Calculated properties

crystal & theory & cell volume per atom [Å³/atom] \\
\hline
CsCl-type ruthenium monosilicide & DFT-PBEsol & 12.3 \\